At the PET-OMat-S (machine-learned potential) level, Ni3CoFe2Mn2 (space group No. 69) (remark: doubtful: the cells may differ in a second way, such as a distortion that only some of them made, so their differences needn't come from the stated change) shows a Hill shear modulus of 83.06 GPa, an E_VRH of 203.8 GPa and an ω_max(Γ) of the simulation cell of 312.8 cm-1.

According to MACE-MPA-0 (machine-learned potential), Zr3PtPdNiCd3 (space group P-62m) has a Hill shear modulus of 29.92 GPa, an E_VRH of 82.65 GPa, a stiffness matrix element C11 of 155.6 GPa, a stiffness matrix element C12 of 105.1 GPa, a stiffness matrix element C13 of 103.3 GPa and a stiffness matrix element C33 of 122.9 GPa.